r2SCAN-D4//ωB97X-D3(BJ) gives gaseous Ru(CH3O)2F3 (remark: a ground state's spin is unsure) an energy of the quartet relative to the doublet of -17.1 kJ/mol.